Simulation summary

compound & space group & method & result \\
\hline
K4CdPd3O8 & C2/m & r2SCAN shifted to the HSE06 gap & theoretical onset–gap separation (E_onset − E_gap) 0.52 eV; photon energy at which the direct absorption coefficient reaches 10 μm⁻¹ 2.78 eV; α_direct at λ = 589 nm 0.00 per μm; photovoltaic efficiency limit of a 0.5 μm film from direct optical transitions 10.9 % \\
Na3Ag3As2 & R-3m & r2SCAN+SOC & SOC-induced valence-band spin splitting 0.00 meV; linear-in-k valence-band spin-splitting parameter 0.00 eV Å; spin-orbit-induced spin splitting in the conduction band 0.00 meV; linear spin-splitting coefficient of the conduction band 0.00 eV Å \\
LaScAu4 & P4/mmm & r2SCAN meta-GGA & mean interband ε″ (800–2500 nm) 28 \\
TaPt4Be3 & P4/mmm & r2SCAN meta-GGA & E_f -0.77 eV/atom \\
RbNbOBr2Cl2 & C2 & r2SCAN+SOC & SOC-induced valence-band spin splitting 100 meV; linear-in-k valence-band spin-splitting parameter 0.62 eV Å; spin-orbit-induced spin splitting in the conduction band 0.00 meV \\
Ca2ZnIn3 & Pmm2 & r2SCAN meta-GGA & stiffness matrix element C44 38.9 GPa; stiffness matrix element C55 29.3 GPa; stiffness matrix element C66 30.7 GPa \\
K2Mn3O7 & P-1 & r2SCAN+U & volume per atom 13.0 Å^3/atom \\
C10H8N2O4S & P-1 & r2SCAN+rVV10 & valence-band hole effective mass at an angle of 11° to a 22 m0 \\
Na3LiRu2O6 & C2/m & r2SCAN shifted to the HSE06 gap & long-wavelength index of refraction 2.36; electronic dielectric constant 5.57; 589 nm refractive index 3.36; birefringence Δn at long wavelengths 0.645; birefringence at 589 nm 2.359; photon energy at which the direct absorption coefficient reaches 1 μm⁻¹ 2.16 eV \\
SrPd6Si4 & P-6m2 & r2SCAN meta-GGA & plasma frequency ωp 3.63 eV; root-mean-square Fermi velocity 4.86 ×10⁵ m/s; resistivity–mean free path product (ρλ) 19.5 ×10⁻¹⁶ Ω m²; lowest plasma frequency ωp 2.97 eV; ħω_p (max) 4.67 eV; ρ0λ along the best axis 12.3 ×10⁻¹⁶ Ω m² \\
CsAlPo2 & C2/c & r2SCAN+rVV10 & electron effective mass m* 0.64 m0 \\
SrCa2Bi2 & P-3m1 & r2SCAN+rVV10 & volume per atom 37.6 Å^3/atom \\
Cu2Sc2Ge4O13 & P21/m & r2SCAN meta-GGA & bulk elastic modulus 88 GPa \\
Mg2GeBr6 & P-31m & r2SCAN+SOC & SOC-induced valence-band spin splitting 0.00 meV; linear-in-k valence-band spin-splitting parameter 0.00 eV Å; spin-orbit-induced spin splitting in the conduction band 0.00 meV; linear spin-splitting coefficient of the conduction band 0.00 eV Å \\
Cs2Hg3F8 & C2/m & r2SCAN+SOC & SOC-induced valence-band spin splitting 0.00 meV; linear-in-k valence-band spin-splitting parameter 0.00 eV Å; spin-orbit-induced spin splitting in the conduction band 0.00 meV; linear spin-splitting coefficient of the conduction band 0.00 eV Å \\
Pd3Ag & Cmmm & r2SCAN meta-GGA & ε1 at 633 nm -11; ε2 at 633 nm 16 \\
BaCuZnGa & R3m & r2SCAN meta-GGA & ħω_p (intraband, unscreened) 4.50 eV; smallest principal value of unscreened ħω_p 3.00 eV; lowest bulk plasmon energy 10.08 eV; Q_LSP (−ε′/ε″) at 633 nm 0.43; αs (opaque sample) 42 %; daylight transmittance of a 10 nm film 42 % \\
Cr3Fe & Cmmm & r2SCAN meta-GGA & principal component of the electric field gradient at the iron site -3.85 ×10²¹ V/m²; η of the EFG at Fe 0.20 \\
CaNiBN & P4/nmm & r2SCAN meta-GGA & ⟨q_Bader⟩(Ca) 1.48 e; ⟨q_Bader⟩(Ni) -0.13 e; ⟨q_Bader⟩(B) 0.73 e; ⟨q_Bader⟩(N) -2.08 e \\
NaPr3Ge4O13 & P-1 & r2SCAN meta-GGA & E_f -2.58 eV/atom \\
CeOSe & P4/nmm & r2SCAN meta-GGA & conduction-band density-of-states effective mass 16 m0; electron effective density of states (Nc) at 300 K 1.6e+21 per cm³; CB1–CB2 separation 0.00 eV; effective mass of a hole (m*h) 0.38 m0; effective hole mass for density of states calculations 0.57 m0; hole effective density of states (Nv) at 300 K 1.1e+19 per cm³ \\
Rh5Ir4Pt & P4/mmm & r2SCAN meta-GGA & shortest Rh–Ir bond length 2.66 Å; shortest Pt–Pt distance 2.70 Å; shortest Rh–Rh distance 2.70 Å \\
Ba2Sn3Sb & Fmmm & r2SCAN meta-GGA & Fermi-level DOS projected onto Ba 5d orbitals (per eV per Ba atom) 0.28; Fermi-level DOS projected onto Sn 5s orbitals (per eV per Sn atom) 0.097; Fermi-level DOS projected onto Sn 5p orbitals (per eV per Sn atom) 0.40; Fermi-level DOS projected onto Sb 5s orbitals (per eV per Sb atom) 0.085; Fermi-level DOS projected onto Sb 5p orbitals (per eV per Sb atom) 0.26 \\
NaYIn4S8 & R3m & r2SCAN meta-GGA & ab-plane hole mass 2.0 m0; hole eff. mass (c direction) 5.0 m0 \\